Calculated properties

Crystal; Symmetry; System; Method; Result
K2S3 (100) surface; #36; 10.8 Å film; LDA; calculated minimum direct energy gap 1.357 eV
NbS; #164; Mn_Nb defect, 1 in 18; PBEsol; "cell parameter a 3.252 angstrom; unit cell dimension c 6.579 angstrom; average nearest-neighbor distance at the 6-coordinate dopant site 2.450 angstrom; volumetric strain based on volume per atom -0.243 %"